Simulation summary

SiOCH model surface of methylated a-SiO2 (2.8 Si-CH3/nm², 1.4 OH/nm²), pivalic acid adsorbed, 1.45 nm² supercell by rev-vdW-DF2//r²SCAN+rVV10 (remark: not checked against measurements; one patch of a glass that a learned potential made; the slab may have a lower form) -> molecular adsorption energy (negative if bound) -0.82 eV